Relaxed structures from a DFT study of interstitial H in amorphous In-Mg-Zn oxide (In:Mg:Zn = 3:1:2)

They can include metastable forms and reference structures, such as a clean host or a free molecule. Learned potentials proposed many of the starting structures, and made any amorphous part.

A periodic cell (In36Mg12O90Zn24), relaxed in r2SCAN:
162
Lattice="12.8305 0 0 0 12.8305 0 0 0 12.8305" pbc="T T T"
O 8.789 9.098 0.026
O 8.673 2.723 0.13
In 11.188 5.924 0.152
O 6.884 10.992 0.211
O 6.375 0.98 0.311
O 0.974 2.893 0.256
O 0.405 6.237 0.318
Zn 10.495 3.026 0.592
O 4.572 8.77 0.559
Mg 2.563 8.841 0.671
Mg 1.509 4.689 0.819
In 6.724 9.023 0.81
O 3.567 4.542 1.001
Zn 0.336 11.166 1.016
Zn 9.858 0.128 1.117
In 10.55 9.562 1.118
In 4.472 1.115 1.248
Zn 0.12 1.607 1.248
In 4.536 6.601 1.23
O 6.642 7.053 1.489
O 11.198 7.638 1.546
O 11.164 11.501 1.465
O 0.941 9.423 1.625
In 7.489 2.228 1.721
O 11.075 1.537 1.767
O 10.686 4.53 1.779
In 8.373 5.961 1.8
O 2.534 7.196 1.86
Mg 0.377 7.49 1.891
Mg 6.75 11.963 1.9
O 0.711 12.809 1.963
O 8.232 0.357 2.415
O 5.604 2.541 2.54
O 3.041 1.745 2.606
O 7.811 4.149 2.624
O 6.358 10.077 2.699
O 5.056 12.538 2.795
O 1.337 4.466 2.865
In 3.309 3.823 2.974
O 9.628 9.441 3.087
Mg 11.866 12.675 3.098
O 4.649 5.8 3.254
Zn 6.035 4.261 3.535
Mg 10.667 7.74 3.525
O 2.606 11.093 3.492
In 2.032 0.196 3.555
In 9.839 3.932 3.605
O 9.44 6.169 3.616
In 4.564 10.546 3.708
Zn 2.756 6.834 3.789
Zn 7.837 9.55 3.798
In 1.085 9.655 3.833
O 12.746 7.757 3.897
Mg 4.822 1.353 4.08
O 12.316 10.946 4.063
O 3.115 8.695 4.362
O 10.438 0.009 4.52
In 8.422 0.499 4.507
O 0.338 0.927 4.598
O 8.58 2.586 4.742
O 4.383 3.329 4.678
O 7.125 7.91 4.707
In 0.519 4.606 4.757
Zn 5.446 6.637 4.801
In 10.385 10.621 4.801
O 11.372 3.936 5
Zn 8.179 6.276 5.044
O 8.19 11.209 4.993
O 6.64 5.043 5.306
O 2.353 5.645 5.297
O 3.343 0.676 5.36
O 6.39 0.863 5.36
O 10.369 8.557 5.526
O 5.217 10.381 5.712
Zn 1.679 1.378 6.031
In 6.835 2.965 6.011
In 11.74 0.437 6.103
In 12.318 7.986 6.065
O 0.935 9.452 6.13
Zn 3.447 3.972 6.213
Mg 6.667 11.777 6.332
O 1.294 3.238 6.361
O 12.563 5.956 6.352
O 4.841 7.574 6.389
In 6.529 8.873 6.44
In 3.116 9.066 6.427
Zn 10.778 4.967 6.513
O 9.229 6.008 6.647
Zn 4.628 0.825 6.812
O 11.148 11.272 6.826
O 5.036 2.668 7.192
Zn 1.675 5.964 7.195
Zn 9.511 7.92 7.206
O 0.742 0.063 7.285
O 11.084 1.856 7.444
Mg 0.474 10.91 7.426
O 7.644 10.361 7.555
O 8.355 0.341 7.651
O 7.879 3.479 7.704
O 5.385 12.261 7.847
In 12.559 3.248 7.868
O 3.399 4.924 7.938
O 7.641 7.699 7.873
O 2.488 7.608 7.951
In 9.461 11.433 8.039
Mg 9.218 2.118 8.116
O 11.26 7.904 8.11
O 2.615 10.36 8.054
In 7.847 5.501 8.164
In 4.443 6.779 8.275
O 10.815 4.453 8.548
Zn 5.053 3.762 8.724
O 0.695 4.996 8.656
Zn 1.47 0.68 8.9
Mg 4.088 11.274 8.931
Zn 6.93 12.814 8.921
O 5.887 5.494 9.062
O 5.018 8.671 9.115
In 11.894 6.155 9.195
O 0.059 10.352 9.332
O 0.934 2.438 9.435
In 7.132 9.229 9.377
Zn 2.233 4.156 9.494
In 1.81 9.009 9.484
O 2.97 12.784 9.685
O 10.294 11.93 9.862
O 9.242 9.169 9.958
O 9.034 2.333 10.107
O 3.833 3.125 10.114
O 0.399 7.592 10.053
In 11.433 8.894 10.076
O 8.424 5.619 10.17
O 7.252 11.223 10.203
O 6.083 0.981 10.339
Zn 9.729 4.18 10.419
Zn 4.111 1.305 10.478
Zn 10.063 0.887 10.862
O 4.377 10.73 10.89
In 12.24 11.714 10.901
Mg 6.522 5.793 11
O 10.924 6.94 10.97
O 6.814 7.987 11.157
O 11.971 0.923 11.296
In 0.073 2.804 11.289
O 2.049 4.884 11.341
In 8.905 7.48 11.332
In 4.643 8.523 11.255
O 2.515 8.424 11.439
In 7.316 2.271 11.467
Zn 1.389 6.714 11.502
In 8.992 10.831 11.465
Zn 2.774 11.778 11.491
O 6.147 3.962 11.675
O 11.222 4 11.707
In 5.869 12.102 11.686
In 4.083 4.351 11.826
O 11.164 10.102 11.82
O 4.736 6.369 11.865
O 1.081 11.314 12.051
O 9.079 12.75 12.226
O 3.913 0.341 12.251
O 9.087 6.011 12.772

A periodic cell (HIn36Mg12O90Zn24, charge +1), relaxed in r2SCAN:
163
Lattice="12.8305 0 0 0 12.8305 0 0 0 12.8305" pbc="T T T"
O 8.698 2.723 0.125
In 11.182 5.915 0.158
O 6.899 10.988 0.2
O 6.404 0.966 0.309
O 0.931 2.835 0.31
O 0.413 6.194 0.331
O 4.565 8.753 0.534
Zn 10.526 3.015 0.614
Mg 2.566 8.814 0.659
Zn 12.805 1.281 0.754
In 6.703 9.015 0.784
Mg 1.442 4.611 0.912
O 3.521 4.536 0.986
Zn 0.383 11.135 1.024
In 10.519 9.506 1.079
Zn 9.836 0.029 1.215
In 4.498 1.129 1.238
In 4.521 6.582 1.215
O 6.623 7.043 1.461
O 11.214 7.622 1.556
O 0.96 9.402 1.639
O 11.202 11.402 1.576
O 11.058 1.475 1.737
In 7.521 2.217 1.718
O 10.706 4.517 1.793
In 8.354 5.96 1.794
O 2.54 7.201 1.877
Mg 0.39 7.456 1.899
Mg 6.74 11.951 1.898
O 0.67 12.801 1.949
O 8.222 0.335 2.444
O 5.631 2.53 2.532
O 3.082 1.752 2.613
O 7.825 4.144 2.623
O 6.328 10.065 2.679
O 5.044 12.528 2.79
O 1.369 4.513 2.917
In 3.329 3.827 2.978
H 11.838 10.832 2.976
Mg 11.866 0.211 3.135
O 9.615 9.441 3.088
O 4.655 5.781 3.244
In 2.028 0.225 3.503
Zn 6.055 4.244 3.54
Mg 10.668 7.746 3.534
O 2.578 11.107 3.534
In 9.834 3.96 3.619
O 9.431 6.181 3.61
Zn 7.807 9.51 3.749
In 4.555 10.564 3.712
Zn 2.772 6.798 3.793
In 1.169 9.579 3.827
O 12.757 7.762 3.906
O 12.207 10.815 3.902
Mg 4.82 1.353 4.074
O 3.139 8.677 4.363
In 8.404 0.51 4.532
O 10.438 12.823 4.544
O 0.311 0.837 4.626
O 4.407 3.325 4.678
O 7.118 7.905 4.7
O 8.579 2.591 4.753
In 0.518 4.619 4.784
Zn 5.445 6.622 4.8
In 10.251 10.627 4.869
O 11.371 3.938 5.013
Zn 8.178 6.278 5.046
O 8.132 11.208 4.97
O 3.327 0.679 5.347
O 6.647 5.039 5.311
O 2.368 5.644 5.322
O 6.382 0.862 5.37
O 10.363 8.568 5.53
O 5.182 10.365 5.729
Zn 1.666 1.358 6.03
In 6.832 2.965 6.027
In 12.32 8.024 6.075
O 0.926 9.524 6.07
In 11.706 0.418 6.179
Zn 3.463 3.976 6.205
O 12.554 5.99 6.346
Mg 6.648 11.772 6.343
O 1.276 3.216 6.352
O 4.852 7.569 6.385
In 6.539 8.868 6.437
In 3.156 9.089 6.425
Zn 10.775 4.985 6.514
O 9.223 6.018 6.652
Zn 4.609 0.827 6.803
O 11.103 11.254 6.827
O 5.024 2.667 7.194
Zn 1.673 5.987 7.19
Zn 9.514 7.925 7.222
O 0.729 0.063 7.308
O 11.062 1.864 7.469
O 7.644 10.363 7.549
Mg 0.571 10.913 7.474
O 8.364 0.33 7.662
O 7.859 3.465 7.74
O 5.372 12.268 7.847
In 12.539 3.256 7.855
O 3.407 4.933 7.926
O 2.487 7.63 7.932
O 7.646 7.704 7.887
O 11.273 7.931 8.109
O 2.598 10.363 8.057
In 9.456 11.428 8.128
Mg 9.208 2.105 8.16
In 7.85 5.498 8.171
In 4.447 6.782 8.267
O 10.805 4.471 8.548
O 0.689 4.998 8.629
Zn 5.08 3.758 8.726
Zn 6.915 0.012 8.909
Zn 1.477 0.696 8.915
Mg 4.083 11.272 8.931
O 5.887 5.497 9.058
O 5.006 8.683 9.103
In 11.89 6.168 9.18
O 0.901 2.435 9.417
Zn 2.254 4.138 9.405
In 7.124 9.242 9.374
O 0.075 10.358 9.36
In 1.813 8.99 9.496
O 2.972 12.783 9.687
O 9.256 9.226 9.935
O 10.363 12.033 9.893
O 3.828 3.123 10.094
O 0.4 7.573 10.058
In 11.446 8.905 10.092
O 9.074 2.322 10.151
O 8.411 5.608 10.182
O 7.277 11.245 10.191
O 6.092 0.995 10.341
Zn 9.738 4.187 10.432
Zn 4.122 1.306 10.469
O 4.385 10.729 10.888
In 12.253 11.747 10.925
Zn 10.14 0.955 11.008
Mg 6.493 5.779 11
O 10.914 6.963 10.963
O 6.802 7.981 11.143
In 4.63 8.513 11.238
In 0.201 3.018 11.28
O 1.935 4.778 11.287
In 8.893 7.47 11.306
O 2.504 8.388 11.44
In 7.319 2.295 11.471
Zn 1.37 6.662 11.505
In 8.996 10.842 11.47
Zn 2.792 11.784 11.494
O 12.073 0.976 11.551
O 6.111 3.955 11.685
O 11.236 4.03 11.709
In 5.88 12.107 11.681
In 4.028 4.327 11.817
O 4.682 6.345 11.835
O 11.171 10.12 11.835
O 1.096 11.332 12.063
O 3.93 0.35 12.248
O 9.156 12.716 12.288
O 9.092 6.027 12.778
O 8.772 9.08 12.827

A periodic cell (HIn36Mg12O90Zn24, charge +1), relaxed in HSE06:
163
Lattice="12.8305 0 0 0 12.8305 0 0 0 12.8305" pbc="T T T"
O 8.757 9.096 0.01
O 8.687 2.645 0.14
O 0.979 2.893 0.208
In 11.18 5.905 0.176
O 6.844 10.99 0.213
O 6.388 0.958 0.328
O 0.387 6.23 0.323
O 4.566 8.762 0.535
Zn 10.495 2.997 0.627
Mg 2.577 8.812 0.66
Mg 1.504 4.687 0.802
In 6.692 9.034 0.799
O 3.565 4.533 0.998
Zn 0.392 11.174 1.006
In 10.502 9.518 1.076
Zn 9.909 0.057 1.176
Zn 0.226 1.563 1.203
In 4.532 6.597 1.222
In 4.494 1.1 1.253
O 6.623 7.082 1.495
O 11.21 7.649 1.55
O 11.231 11.39 1.575
In 7.499 2.211 1.732
O 1.001 9.437 1.653
O 11.157 1.481 1.751
O 10.704 4.501 1.79
In 8.321 5.972 1.793
O 2.534 7.182 1.848
Mg 0.38 7.494 1.882
Mg 6.751 11.978 1.884
O 0.725 12.791 2.031
O 8.252 0.346 2.428
O 5.615 2.518 2.529
O 3.026 1.724 2.566
O 7.802 4.152 2.594
O 6.34 10.087 2.692
O 5.053 12.54 2.814
In 3.278 3.793 2.943
O 1.323 4.446 2.866
H 11.86 10.772 2.974
O 9.622 9.462 3.096
Mg 11.881 0.105 3.163
O 4.648 5.82 3.245
Zn 6.011 4.259 3.511
Mg 10.666 7.759 3.52
In 2.078 0.193 3.586
In 9.817 3.986 3.604
O 9.414 6.196 3.585
O 2.618 11.087 3.623
In 4.595 10.587 3.734
Zn 2.782 6.784 3.777
Zn 7.814 9.532 3.771
In 1.187 9.569 3.833
O 12.754 7.781 3.895
O 12.218 10.804 3.896
Mg 4.84 1.379 4.081
O 3.119 8.646 4.386
In 8.419 0.51 4.507
O 0.321 0.798 4.649
O 4.363 3.342 4.627
O 10.445 12.818 4.554
O 8.582 2.589 4.701
O 7.128 7.928 4.728
In 0.503 4.607 4.756
Zn 5.469 6.647 4.791
In 10.264 10.628 4.867
O 11.35 3.982 4.983
Zn 8.182 6.291 5.045
O 8.154 11.231 4.989
O 6.651 5.034 5.269
O 2.342 5.609 5.293
O 3.331 0.725 5.361
O 6.404 0.886 5.363
O 10.373 8.578 5.533
O 5.213 10.369 5.726
In 6.879 2.989 6.007
Zn 1.647 1.366 6.057
In 12.316 8.018 6.063
O 0.913 9.513 6.079
In 11.708 0.424 6.189
Zn 3.474 4.012 6.179
O 1.217 3.217 6.348
O 12.564 5.995 6.328
Mg 6.657 11.778 6.346
O 4.849 7.573 6.392
In 3.129 9.058 6.428
Zn 10.78 5.003 6.516
In 6.524 8.869 6.458
O 9.214 6.021 6.653
Zn 4.66 0.871 6.794
O 11.09 11.269 6.808
O 5.065 2.717 7.15
Zn 1.667 5.959 7.185
Zn 9.52 7.917 7.225
O 0.723 0.061 7.333
O 11.07 1.87 7.471
Mg 0.587 10.91 7.477
O 7.639 10.356 7.559
O 8.348 0.338 7.676
O 7.918 3.495 7.689
O 5.367 12.283 7.839
In 12.544 3.267 7.877
O 3.394 4.931 7.931
O 2.483 7.618 7.928
O 7.639 7.704 7.88
Mg 9.206 2.11 8.146
O 11.274 7.907 8.111
O 2.608 10.344 8.05
In 9.431 11.434 8.062
In 7.851 5.505 8.177
In 4.441 6.773 8.261
O 10.826 4.472 8.55
O 0.686 5.011 8.645
Zn 5.022 3.769 8.714
Zn 1.441 0.717 8.949
Mg 4.061 11.307 8.921
Zn 6.907 12.804 8.932
O 5.886 5.493 9.04
O 5.016 8.635 9.125
In 11.897 6.164 9.197
O 0.068 10.338 9.346
O 0.901 2.473 9.45
In 7.126 9.211 9.383
Zn 2.218 4.177 9.511
In 1.811 8.982 9.483
O 2.958 12.805 9.687
O 10.284 11.899 9.861
O 9.242 9.144 9.96
O 9.015 2.311 10.134
O 3.83 3.132 10.123
O 0.391 7.594 10.058
In 11.431 8.877 10.082
O 8.414 5.607 10.179
O 7.253 11.202 10.206
O 6.087 0.968 10.37
Zn 9.725 4.166 10.423
Zn 4.112 1.312 10.501
Zn 10.038 0.857 10.894
O 4.37 10.729 10.865
In 12.22 11.689 10.899
Mg 6.505 5.79 10.979
O 10.917 6.928 10.967
O 6.815 7.978 11.147
In 4.639 8.514 11.244
O 11.966 0.895 11.258
In 0.016 2.78 11.284
O 2.077 4.919 11.342
In 8.898 7.456 11.324
O 2.516 8.43 11.427
In 8.99 10.797 11.439
In 7.298 2.282 11.487
Zn 1.376 6.721 11.513
Zn 2.777 11.786 11.482
O 6.142 3.964 11.677
O 11.206 3.985 11.723
In 5.853 12.082 11.68
In 4.083 4.364 11.825
O 11.166 10.078 11.823
O 4.745 6.368 11.875
O 1.069 11.372 12.047
O 3.925 0.333 12.267
O 9.181 12.647 12.283
O 9.101 6.038 12.802

A periodic cell (In36Mg12O90Zn24), relaxed in HSE06:
162
Lattice="12.8305 0 0 0 12.8305 0 0 0 12.8305" pbc="T T T"
O 8.768 9.116 0.033
O 8.659 2.693 0.128
O 0.96 2.895 0.236
In 11.186 5.925 0.169
O 6.827 10.995 0.226
O 6.371 0.984 0.313
O 0.394 6.237 0.326
O 4.574 8.766 0.547
Zn 10.475 3.028 0.599
Mg 2.578 8.827 0.673
Mg 1.509 4.692 0.801
In 6.707 9.041 0.829
O 3.572 4.536 1
Zn 0.356 11.165 1.013
Zn 9.885 0.117 1.112
In 10.524 9.566 1.118
In 4.535 6.605 1.23
In 4.483 1.103 1.25
Zn 0.166 1.627 1.307
O 6.632 7.078 1.499
O 11.208 7.665 1.537
O 11.186 11.477 1.468
O 0.985 9.433 1.639
O 11.104 1.53 1.73
In 7.483 2.227 1.721
O 10.688 4.529 1.777
In 8.337 5.971 1.797
O 2.538 7.184 1.85
Mg 0.378 7.511 1.886
Mg 6.755 11.98 1.893
O 0.738 12.802 1.984
O 8.237 0.367 2.409
O 5.603 2.541 2.525
O 3.037 1.727 2.579
O 7.802 4.156 2.601
O 6.364 10.095 2.713
O 5.07 12.555 2.804
In 3.287 3.798 2.947
O 1.328 4.438 2.87
O 9.629 9.454 3.094
Mg 11.893 12.644 3.098
O 4.648 5.83 3.254
Zn 6.013 4.272 3.517
Mg 10.667 7.753 3.51
In 2.055 0.188 3.568
In 9.831 3.966 3.592
O 9.421 6.189 3.591
O 2.636 11.092 3.553
In 4.6 10.609 3.737
Zn 2.757 6.82 3.788
Zn 7.84 9.578 3.824
In 1.1 9.652 3.839
O 12.741 7.772 3.892
Mg 4.838 1.379 4.075
O 12.333 10.931 4.073
O 3.059 8.675 4.405
O 10.462 0.014 4.51
In 8.448 0.509 4.485
O 0.358 0.908 4.601
O 4.366 3.346 4.637
O 8.593 2.592 4.702
O 7.132 7.934 4.736
In 0.514 4.586 4.764
Zn 5.471 6.66 4.796
In 10.406 10.625 4.796
O 11.356 3.981 4.974
Zn 8.185 6.296 5.046
O 8.232 11.24 5.007
O 6.649 5.041 5.278
O 2.342 5.617 5.297
O 3.355 0.71 5.356
O 6.42 0.89 5.35
O 10.374 8.571 5.53
O 5.289 10.413 5.691
Zn 1.677 1.372 6.039
In 6.885 2.984 6
In 12.305 7.975 6.05
In 11.749 0.451 6.094
Zn 3.477 4.013 6.186
O 0.898 9.441 6.166
O 12.569 5.962 6.35
Mg 6.701 11.792 6.338
O 1.241 3.224 6.37
O 4.83 7.59 6.391
In 3.051 9.021 6.447
Zn 10.777 4.978 6.518
In 6.511 8.885 6.459
O 9.222 6.017 6.652
Zn 4.677 0.855 6.787
O 11.142 11.297 6.818
O 5.08 2.705 7.157
Zn 1.667 5.938 7.203
Zn 9.512 7.923 7.211
O 0.732 0.059 7.297
O 11.085 1.86 7.431
Mg 0.418 10.908 7.43
O 7.66 10.356 7.566
O 8.347 0.342 7.67
O 7.933 3.501 7.673
O 5.384 12.273 7.837
In 12.554 3.244 7.892
O 3.401 4.922 7.936
O 7.632 7.703 7.867
O 2.483 7.583 7.969
In 9.457 11.447 8.009
Mg 9.22 2.113 8.12
O 11.257 7.887 8.119
O 2.631 10.325 8.064
In 7.855 5.507 8.173
In 4.447 6.775 8.265
O 10.83 4.455 8.549
Zn 5.025 3.764 8.716
O 0.686 4.991 8.67
Zn 1.442 0.689 8.919
Mg 4.072 11.3 8.919
Zn 6.921 12.779 8.938
O 5.891 5.491 9.037
O 5.034 8.629 9.134
In 11.896 6.154 9.201
O 0.047 10.336 9.335
In 7.137 9.207 9.382
O 0.908 2.447 9.467
Zn 2.217 4.16 9.53
In 1.798 8.997 9.483
O 2.96 12.8 9.681
O 10.269 11.878 9.843
O 9.235 9.127 9.975
O 9.013 2.317 10.109
O 3.833 3.13 10.129
O 0.388 7.595 10.061
In 11.421 8.87 10.077
O 8.421 5.612 10.173
O 7.241 11.189 10.218
O 6.085 0.961 10.358
Zn 9.726 4.165 10.416
Zn 4.11 1.306 10.494
Zn 10.025 0.842 10.838
O 4.369 10.731 10.87
In 12.217 11.676 10.901
Mg 6.515 5.796 10.977
O 10.917 6.919 10.971
O 11.944 0.88 11.208
O 6.82 7.973 11.151
In 0.013 2.741 11.309
In 8.899 7.468 11.345
In 4.645 8.522 11.252
O 2.091 4.924 11.355
O 2.521 8.434 11.43
In 8.994 10.802 11.441
In 7.298 2.272 11.472
Zn 1.386 6.729 11.515
Zn 2.769 11.785 11.482
O 6.145 3.965 11.654
O 11.213 3.984 11.709
In 5.852 12.085 11.683
In 4.095 4.369 11.828
O 11.155 10.074 11.81
O 4.754 6.372 11.882
O 1.066 11.343 12.039
O 9.103 12.692 12.23
O 3.918 0.333 12.263
O 9.099 6.035 12.799

A periodic cell (HIn36Mg12O90Zn24, charge -1), relaxed in r2SCAN:
163
Lattice="12.8305 0 0 0 12.8305 0 0 0 12.8305" pbc="T T T"
O 8.621 2.788 0.107
In 11.211 5.99 0.081
O 6.348 1.006 0.26
O 0.436 6.263 0.333
O 6.793 10.985 0.256
O 0.98 3.011 0.419
Zn 10.484 2.916 0.463
O 4.588 8.731 0.528
Mg 2.564 8.836 0.645
In 6.733 9.001 0.806
O 3.611 4.558 0.965
Mg 1.553 4.781 0.971
Zn 12.725 1.656 1.131
In 10.551 9.608 1.083
Zn 0.358 11.217 1.098
In 4.465 1.061 1.239
In 4.588 6.582 1.199
Zn 9.813 0.137 1.26
O 6.713 6.991 1.395
O 11.217 7.689 1.486
O 11.158 11.55 1.484
O 10.727 4.457 1.574
O 0.971 9.446 1.644
In 7.475 2.16 1.688
In 8.446 5.816 1.762
O 2.562 7.166 1.83
Mg 0.374 7.54 1.882
O 0.594 0.103 1.968
Mg 6.719 11.866 1.973
O 10.852 1.653 2.173
O 8.159 0.297 2.457
O 5.596 2.528 2.518
O 3.08 1.718 2.627
O 7.92 4.019 2.643
O 6.313 9.99 2.719
O 5.039 12.495 2.798
In 3.427 3.792 2.943
O 1.477 4.519 2.936
O 9.631 9.455 3.055
O 4.719 5.754 3.22
Mg 11.834 12.729 3.212
In 10.045 3.485 3.394
Zn 6.131 4.198 3.54
O 9.508 6.165 3.503
Mg 10.672 7.743 3.476
O 2.554 11.139 3.486
In 1.961 0.247 3.555
In 4.498 10.502 3.699
Zn 2.768 6.796 3.765
Zn 7.841 9.475 3.769
O 12.744 7.778 3.865
In 1.07 9.663 3.851
Mg 4.804 1.314 4.084
O 12.292 10.943 4.09
O 3.117 8.692 4.313
In 8.392 0.416 4.556
O 10.404 12.767 4.634
O 0.298 0.88 4.682
O 4.434 3.293 4.687
O 7.162 7.837 4.682
O 8.617 2.481 4.764
In 0.577 4.539 4.772
Zn 5.498 6.572 4.786
O 11.414 3.868 4.89
Zn 8.26 6.167 4.912
In 10.364 10.579 4.851
O 8.123 11.127 4.973
O 6.695 4.987 5.289
O 2.418 5.646 5.317
O 3.319 0.664 5.365
O 6.366 0.801 5.373
O 10.381 8.521 5.503
O 5.144 10.308 5.71
In 6.882 2.909 6.016
Zn 1.663 1.308 6.125
In 12.328 7.937 6.051
O 0.962 9.404 6.117
In 11.73 0.329 6.222
Zn 3.473 3.958 6.194
O 12.579 5.902 6.229
Mg 6.585 11.709 6.32
O 1.33 3.2 6.378
Zn 10.787 4.922 6.386
O 4.878 7.529 6.356
In 6.571 8.824 6.399
In 3.173 9.041 6.396
O 9.234 5.971 6.563
Zn 4.602 0.825 6.812
O 11.105 11.182 6.916
O 5.082 2.641 7.194
Zn 1.664 5.963 7.163
Zn 9.55 7.849 7.182
O 0.76 0.018 7.358
Mg 0.6 10.863 7.439
O 11.119 1.82 7.485
O 7.533 10.359 7.532
O 8.418 0.269 7.724
O 7.903 3.419 7.726
O 5.354 12.254 7.844
In 12.561 3.25 7.88
O 3.44 4.893 7.922
O 2.524 7.575 7.913
O 7.689 7.685 7.87
O 2.623 10.307 8.043
In 7.897 5.468 8.104
O 11.295 7.767 8.083
Mg 9.261 2.06 8.154
In 4.475 6.74 8.241
In 9.464 11.328 8.218
O 10.79 4.452 8.394
O 0.7 5.02 8.595
Zn 5.101 3.73 8.723
Mg 4.039 11.296 8.919
Zn 6.916 12.806 8.892
O 5.936 5.466 9.001
Zn 1.231 0.613 9.136
O 5.027 8.619 9.103
In 7.132 9.253 9.332
O 0.109 10.257 9.297
Zn 2.255 4.122 9.383
In 11.86 6.035 9.361
O 0.906 2.513 9.506
In 1.825 8.905 9.453
O 9.332 9.502 9.664
O 2.929 12.776 9.67
In 11.428 8.904 9.949
O 10.392 12.137 9.969
O 9.086 2.36 10.141
O 3.843 3.111 10.091
O 8.454 5.648 10.119
O 0.394 7.521 10.066
O 7.277 11.24 10.226
O 6.074 0.978 10.31
Zn 9.754 4.189 10.313
H 0.09 0.392 10.351
Zn 4.086 1.278 10.427
Mg 6.536 5.779 10.927
O 4.387 10.717 10.86
In 12.351 11.62 10.872
Zn 10.155 0.979 11.047
O 10.842 7.192 10.982
O 11.511 4.616 11.145
O 6.852 8.002 11.09
In 4.646 8.519 11.222
O 2.003 4.823 11.278
In 7.308 2.284 11.424
In 0.233 3.21 11.376
In 8.867 7.503 11.351
O 2.526 8.386 11.421
In 9.069 10.932 11.434
Zn 1.402 6.683 11.504
Zn 2.766 11.765 11.471
O 6.138 3.97 11.606
In 5.87 12.101 11.678
In 4.07 4.343 11.784
O 4.744 6.361 11.79
O 11.171 10.125 11.777
O 11.591 1.791 12.114
O 1.133 11.218 12.142
O 3.902 0.327 12.233
O 9.082 12.79 12.333
O 9.108 5.995 12.723
O 8.788 9.172 12.775

A periodic cell (HIn36Mg12O90Zn24, charge -1), relaxed in HSE06:
163
Lattice="12.8305 0 0 0 12.8305 0 0 0 12.8305" pbc="T T T"
O 8.608 2.759 0.105
In 11.218 5.992 0.107
O 6.343 1.027 0.251
O 0.43 6.277 0.343
O 6.718 10.989 0.307
O 0.96 3.04 0.428
Zn 10.465 2.925 0.466
O 4.592 8.713 0.504
Mg 2.579 8.81 0.636
In 6.712 9.013 0.826
O 3.616 4.555 0.956
Mg 1.549 4.8 0.988
Zn 12.727 1.657 1.133
In 10.516 9.619 1.071
Zn 0.37 11.215 1.087
In 4.593 6.574 1.186
Zn 9.814 0.117 1.268
In 4.486 1.028 1.251
O 6.712 7 1.372
O 11.226 7.727 1.468
O 11.17 11.531 1.477
O 10.742 4.451 1.589
In 7.471 2.149 1.686
O 1.022 9.457 1.652
In 8.423 5.815 1.777
O 2.576 7.149 1.813
Mg 0.372 7.573 1.876
O 0.601 0.103 1.975
Mg 6.712 11.847 2.02
O 10.846 1.65 2.172
O 8.149 0.293 2.458
O 5.601 2.517 2.514
O 3.084 1.701 2.6
O 7.933 4.007 2.632
O 6.293 9.972 2.75
O 5.039 12.491 2.823
In 3.417 3.768 2.912
O 1.487 4.515 2.95
O 9.618 9.483 3.051
O 4.726 5.771 3.21
Mg 11.851 12.702 3.215
In 10.066 3.434 3.378
Zn 6.121 4.192 3.526
O 9.47 6.248 3.476
Mg 10.67 7.78 3.457
O 2.559 11.148 3.541
In 1.97 0.251 3.555
In 4.492 10.506 3.73
Zn 2.785 6.787 3.757
Zn 7.837 9.476 3.8
O 12.741 7.802 3.854
In 1.077 9.668 3.854
Mg 4.809 1.329 4.085
O 12.291 10.925 4.087
O 3.104 8.69 4.327
In 8.398 0.409 4.547
O 10.411 12.764 4.628
O 0.304 0.855 4.684
O 8.633 2.463 4.745
O 4.413 3.308 4.651
O 7.159 7.853 4.726
In 0.575 4.539 4.776
Zn 5.525 6.574 4.781
In 10.37 10.588 4.847
O 11.406 3.906 4.859
Zn 8.271 6.181 4.919
O 8.125 11.144 4.979
O 6.711 4.971 5.26
O 2.412 5.638 5.32
O 3.321 0.698 5.364
O 6.384 0.816 5.373
O 10.388 8.542 5.502
O 5.134 10.299 5.721
In 6.933 2.917 6.015
In 12.322 7.944 6.033
Zn 1.653 1.307 6.125
O 0.955 9.397 6.126
In 11.73 0.331 6.22
Zn 3.486 3.995 6.166
O 12.585 5.92 6.212
Mg 6.579 11.701 6.322
O 1.285 3.197 6.38
Zn 10.792 4.935 6.385
O 4.866 7.521 6.357
In 6.542 8.819 6.434
In 3.156 9.024 6.402
O 9.231 5.974 6.571
Zn 4.638 0.855 6.791
O 11.091 11.203 6.902
O 5.125 2.674 7.162
Zn 1.655 5.953 7.165
Zn 9.557 7.854 7.181
O 0.753 0.016 7.365
Mg 0.616 10.862 7.442
O 11.12 1.825 7.471
O 7.504 10.356 7.538
O 7.956 3.433 7.705
O 8.421 0.262 7.76
O 5.343 12.268 7.837
In 12.555 3.247 7.896
O 3.437 4.888 7.924
O 2.525 7.567 7.919
O 7.697 7.686 7.876
O 2.628 10.286 8.05
In 7.911 5.471 8.117
O 11.305 7.755 8.077
Mg 9.268 2.048 8.17
In 4.473 6.732 8.234
In 9.478 11.341 8.216
O 10.806 4.458 8.4
O 0.689 5.019 8.597
Zn 5.075 3.728 8.714
Mg 4.025 11.314 8.914
Zn 6.907 12.764 8.905
O 5.939 5.461 8.966
Zn 1.221 0.618 9.149
O 5.049 8.583 9.109
In 7.155 9.244 9.334
O 0.104 10.237 9.288
Zn 2.241 4.116 9.39
In 11.861 6.038 9.363
In 1.811 8.888 9.447
O 0.877 2.518 9.53
O 9.361 9.558 9.59
O 2.923 12.784 9.678
In 11.413 8.893 9.933
O 10.413 12.155 9.966
O 3.838 3.104 10.099
O 8.443 5.634 10.132
O 0.377 7.522 10.077
O 9.076 2.361 10.153
O 6.082 0.956 10.328
Zn 9.76 4.187 10.312
O 7.28 11.21 10.256
H 0.08 0.388 10.383
Zn 4.095 1.27 10.455
O 4.395 10.713 10.845
Mg 6.517 5.773 10.89
In 12.357 11.597 10.85
O 10.805 7.198 10.965
Zn 10.147 0.98 11.068
O 6.87 7.989 11.066
O 11.514 4.635 11.156
In 4.65 8.518 11.208
O 2.009 4.829 11.276
In 7.293 2.29 11.423
In 0.218 3.223 11.393
In 8.848 7.47 11.398
O 2.535 8.382 11.4
In 9.107 10.93 11.392
Zn 1.398 6.682 11.506
Zn 2.775 11.76 11.471
O 6.125 3.968 11.574
In 5.874 12.088 11.689
In 4.066 4.351 11.777
O 4.748 6.357 11.781
O 11.164 10.116 11.752
O 11.587 1.81 12.123
O 1.126 11.223 12.126
O 3.915 0.306 12.253
O 9.095 12.749 12.34
O 9.133 5.991 12.762
O 8.764 9.195 12.758
